Calculated properties

With r2SCAN, we obtain for an O atom (bonded to 1 In, 1 Ga and 1 Zn; 3.46 Å from the defect) at interstitial H (charge -1; as a hydroxyl; nearest metals Zn at 2.4 Å, Ga at 2.6 Å, In at 2.6 Å, In at 2.9 Å and Zn at 3.2 Å) in a-InGaZnO4 (remark: such values missed their lab check; a learned potential made the glass; it may ionize in a larger cell; metals trap two of the electrons, and in HSE06 such forms are almost never as stable as charge +1; includes a lasting rearrangement of the glass) a C_Q(¹⁷O) of 5.66 MHz and an asymmetry η_Q of the quadrupole coupling tensor of 0.23.